Calculated properties

We ran DFT (r2SCAN) on Zr on Al's site next to interstitial H in α-Al2O3 (R-3c) (charge 0, C3 symmetry) and found that its H–Zr bond length at the defect is 1.727 angstrom and its total spin magnetic moment is 0 μB. We ran HSE06 at r²SCAN's lattice on Al at the Hf position paired with an interstitial H atom in HfZrO4 (No. 7) (polar orthorhombic polymorph, Hf/Zr ordered in alternate (001) layers, net charge -2, local symmetry C1) and found that its bond length r(H–Zr) at the defect centre (96-site cell, one-point Brillouin-zone sampling) is 1.980 angstrom.